crystal & symmetry & case & theory & calculated E$_g$ [eV] & observed \\
\hline
B2 cobalt aluminide & Pm$\bar{3}$m & under biaxial strain of +2.25% in the (111) plane, other dimensions fixed & BLYP & 0.0 & unstrained CoAl (Pm-3m): band gap 0 eV (metallic, no gap) \\
MgZnSSe & Pmm2 & +0.8% biaxial strain in the (010) plane & HSE06@PBE & 3.1 & - \\